First-principles data

r²SCAN + T-matrix and Boltzmann transport predicts that zinc-site chromium in rhombohedral ZnInGaO4 (IGZO) (space group R3m, No. 160) (ordered structure, charge state +2, 2 unpaired electrons, phonon-carrier scattering neglected, defect concentration 1×10²⁰ cm⁻³, directionally averaged) (remark: this method missed its lab check on dopants that give free carriers; the defect's scattering is probably a little low; leaves out scattering by the defect's spin or reorientation; the real, disordered material conducts heat much less well) has a lattice thermal conductivity κ_L at 200 K of 34.1 W/m-K, a lattice thermal conductivity κ_L at 400 K of 15.2 W/m-K and a lattice thermal conductivity κ_L at 600 K of 9.96 W/m-K. PBEsol (partly with r²SCAN force constants) + T-matrix and Boltzmann transport predicts that Cd on Si's site in 4H-SiC (space group P63mc) (4H polytype, hexagonal (h) Si site, charge -2, no free-carrier scattering, 1e20 defects/cm³, averaged over directions) (remark: the same calculation in r2SCAN missed its lab check on dopants that give free carriers; the defect's scattering is probably a little low; from a small supercell, whose images affect the defect strongly) has a lattice thermal conductivity κ_L at 200 K of 227 W/m-K, a lattice thermal conductivity κ_L at 400 K of 117 W/m-K and a lattice thermal conductivity κ_L at 600 K of 82.3 W/m-K. HSE06 (partly with r²SCAN force constants) + T-matrix and Boltzmann transport predicts that an interstitial magnesium atom in zinc-blende gallium monoarsenide (+2 charge state, 1 × 10²⁰ defects per cm³, excluding phonon scattering by free carriers) (remark: the same calculation in r2SCAN missed its lab check on dopants that give free carriers; the defect's scattering is probably a little low) has a lattice thermal conductivity κ_L at 200 K of 47.0 W/m-K, a lattice thermal conductivity κ_L at 400 K of 24.7 W/m-K and a lattice thermal conductivity κ_L at 600 K of 16.8 W/m-K. r²SCAN + T-matrix and Boltzmann transport predicts that interstitial Ni in alpha-Al2O3 (space group R-3c) (charge +2, 2 unpaired electrons, no free-carrier scattering, 1e20 defects/cm³, averaged over directions) (remark: this method missed its lab check on dopants that give free carriers; the defect's scattering is probably a little low; leaves out scattering by the defect's spin or reorientation) has a lattice thermal conductivity κ_L at 200 K of 51.7 W/m-K, a lattice thermal conductivity κ_L at 400 K of 22.4 W/m-K and a lattice thermal conductivity κ_L at 600 K of 15.2 W/m-K. PBEsol (partly with r²SCAN force constants) + Boltzmann transport (3- and 4-phonon and isotope scattering) gives zinc-blende indium monophosphide (remark: only informally compared with measurements) a lattice thermal conductivity κ_L at 200 K of 95.1 W/m-K, a lattice thermal conductivity κ_L at 300 K of 51.1 W/m-K, a lattice thermal conductivity κ_L at 400 K of 33.3 W/m-K and a lattice thermal conductivity κ_L at 600 K of 18.0 W/m-K. Experimentally, InP (F-43m) has a thermal conductivity of 0.68 W/(cm K) (300 K, n-type). r²SCAN + T-matrix and Boltzmann transport predicts that boron-site tungsten in c-boron nitride (charge state q = 0, spin S = 1/2, defect density 1×10²⁰ cm⁻³) (remark: this method missed its lab check; leaves out scattering by the defect's spin or reorientation; the force constants are rough) has a lattice thermal conductivity κ_L at 200 K of 257 W/m-K, a lattice thermal conductivity κ_L at 400 K of 242 W/m-K and a lattice thermal conductivity κ_L at 600 K of 217 W/m-K. PBEsol (partly with r²SCAN force constants) + T-matrix and Boltzmann transport predicts that aluminum-site iridium in wurtzite aluminium nitride (defect charge +2, conc. 1E20 cm-3, w/o free-carrier scattering, directional avg.) (remark: the same calculation in r2SCAN missed its lab check on dopants that give free carriers; the defect's scattering is probably a little low; from a small supercell, whose images affect the defect strongly) has a lattice thermal conductivity κ_L at 200 K of 108 W/m-K, a lattice thermal conductivity κ_L at 400 K of 76.2 W/m-K and a lattice thermal conductivity κ_L at 600 K of 58.5 W/m-K. PBEsol (partly with r²SCAN force constants) + T-matrix and Boltzmann transport gives indium-site antimony in bixbyite indium sesquioxide (space group Ia-3, No. 206) (In position of site symmetry S6, defect charge +2, defect density 1E20/cm³, electron-phonon scattering not included) (remark: the same calculation in r2SCAN missed its lab check on dopants that give free carriers; the defect's scattering is probably a little low) a lattice thermal conductivity κ_L at 200 K of 20.6 W/m-K, a lattice thermal conductivity κ_L at 400 K of 8.91 W/m-K and a lattice thermal conductivity κ_L at 600 K of 5.95 W/m-K. PBEsol (partly with r²SCAN force constants) + T-matrix and Boltzmann transport gives interstitial Al in β-Si3N4 (space group P63/m) (charge +3, no free-carrier scattering, 1e20 defects/cm³, averaged over directions) (remark: the same calculation in r2SCAN missed its lab check on dopants that give free carriers; the defect's scattering is probably a little low; this method makes the pure crystal's conductivity far too high) a lattice thermal conductivity κ_L at 200 K of 136 W/m-K, a lattice thermal conductivity κ_L at 400 K of 71.4 W/m-K and a lattice thermal conductivity κ_L at 600 K of 48.7 W/m-K. HSE06 (partly with r²SCAN force constants) + T-matrix and Boltzmann transport predicts that a substitutional aluminum impurity in diamond cubic elemental silicon (space group Fd-3m, No. 227) (-1 charge state, 1 × 10²⁰ defects per cm³, excluding phonon scattering by free carriers) (remark: the same calculation in r2SCAN missed its lab check on dopants that give free carriers) has a lattice thermal conductivity κ_L at 200 K of 238 W/m-K, a lattice thermal conductivity κ_L at 400 K of 104 W/m-K and a lattice thermal conductivity κ_L at 600 K of 66.2 W/m-K. PBEsol (partly with r²SCAN force constants) + T-matrix and Boltzmann transport predicts that gallium-site aluminum in beta-gallia (tet. Ga position, uncharged, defect conc. 1E20 cm-3, directional avg.) (remark: the same calculation in r2SCAN missed its lab check) has a lattice thermal conductivity κ_L at 200 K of 26.7 W/m-K, a lattice thermal conductivity κ_L at 400 K of 11.8 W/m-K and a lattice thermal conductivity κ_L at 600 K of 7.67 W/m-K. r²SCAN + T-matrix and Boltzmann transport predicts that F on As's site in zinc-blende AlAs (space group F-43m) (neutral, F relaxed off the site, like an interstitial beside a vacancy, 1e20 defects/cm³) (remark: this method missed its lab check) has a lattice thermal conductivity κ_L at 200 K of 40.6 W/m-K, a lattice thermal conductivity κ_L at 400 K of 24.9 W/m-K and a lattice thermal conductivity κ_L at 600 K of 18.7 W/m-K. r²SCAN + T-matrix and Boltzmann transport gives B on Mg's site in MgO (space group Fm-3m) (charge +1, B relaxed off the site, no free-carrier scattering, 1e20 defects/cm³) (remark: this method missed its lab check on dopants that give free carriers; the defect's scattering is probably a little low) a lattice thermal conductivity κ_L at 200 K of 60.6 W/m-K, a lattice thermal conductivity κ_L at 400 K of 30.9 W/m-K and a lattice thermal conductivity κ_L at 600 K of 20.6 W/m-K. r²SCAN + T-matrix and Boltzmann transport gives a substitutional aluminum impurity in cubic diamond (carbon) (-1 charge state, 1 × 10²⁰ defects per cm³, excluding phonon scattering by free carriers) (remark: this method missed its lab check on dopants that give free carriers) a lattice thermal conductivity κ_L at 200 K of 1650 W/m-K, a lattice thermal conductivity κ_L at 400 K of 583 W/m-K and a lattice thermal conductivity κ_L at 600 K of 457 W/m-K. HSE06 (partly with r²SCAN force constants) + T-matrix and Boltzmann transport gives Fe on Ga's site in wurtzite GaN (space group P63mc) (charge +1, 4 unpaired electrons, no free-carrier scattering, 1e20 defects/cm³, averaged over directions) (remark: the same calculation in r2SCAN missed its lab check on dopants that give free carriers; the defect's scattering is probably a little low; leaves out scattering by the defect's spin or reorientation; from a small supercell, whose images affect the defect strongly) a lattice thermal conductivity κ_L at 200 K of 230 W/m-K, a lattice thermal conductivity κ_L at 400 K of 116 W/m-K and a lattice thermal conductivity κ_L at 600 K of 79.3 W/m-K. HSE06 (partly with r²SCAN force constants) + T-matrix and Boltzmann transport gives arsenic-site chlorine in cubic boron monoarsenide (neutral defect with 2 unpaired electrons, concentration 1 × 10²⁰ cm⁻³) (remark: the same calculation in r2SCAN missed its lab check; leaves out scattering by the defect's spin or reorientation; from a small supercell, whose images affect the defect strongly) a lattice thermal conductivity κ_L at 200 K of 184 W/m-K, a lattice thermal conductivity κ_L at 400 K of 116 W/m-K and a lattice thermal conductivity κ_L at 600 K of 94.0 W/m-K. PBEsol (partly with r²SCAN force constants) + T-matrix and Boltzmann transport predicts that C on Ga's site in zinc-blende GaP (space group F-43m) (charge +1, no free-carrier scattering, 1e20 defects/cm³) (remark: the same calculation in r2SCAN missed its lab check on dopants that give free carriers; the defect's scattering is probably a little low) has a lattice thermal conductivity κ_L at 200 K of 75.8 W/m-K, a lattice thermal conductivity κ_L at 400 K of 40.4 W/m-K and a lattice thermal conductivity κ_L at 600 K of 27.3 W/m-K. r²SCAN + T-matrix and Boltzmann transport gives C on Zn's site in wurtzite ZnO (space group P63mc) (charge +2, C relaxed off the site, no free-carrier scattering, 1e20 defects/cm³, averaged over directions) (remark: this method missed its lab check on dopants that give free carriers; the defect's scattering is probably a little low; rough, as an atom is too loosely held to be harmonic) a lattice thermal conductivity κ_L at 200 K of 20.3 W/m-K, a lattice thermal conductivity κ_L at 400 K of 13.2 W/m-K and a lattice thermal conductivity κ_L at 600 K of 9.85 W/m-K. r²SCAN + T-matrix and Boltzmann transport predicts that aluminum-site arsenic in cubic AlSb (aluminium antimonide) (space group F-43m, No. 216) (N_defect = 1E+20 cm-3, zero defect charge) (remark: this method missed its lab check) has a lattice thermal conductivity κ_L at 200 K of 27.3 W/m-K, a lattice thermal conductivity κ_L at 400 K of 17.4 W/m-K and a lattice thermal conductivity κ_L at 600 K of 12.7 W/m-K. r²SCAN + Boltzmann transport (3- and 4-phonon and isotope scattering) gives zinc-blende cadmium(II) telluride (space group F-43m, No. 216) (remark: well above measurements, though those samples conduct poorly) a lattice thermal conductivity κ_L at 200 K of 10.2 W/m-K, a lattice thermal conductivity κ_L at 300 K of 6.11 W/m-K, a lattice thermal conductivity κ_L at 400 K of 4.22 W/m-K and a lattice thermal conductivity κ_L at 600 K of 2.44 W/m-K. In experiments on it, the thermal conductivity is 0.06 W/(cm K) (zincblende).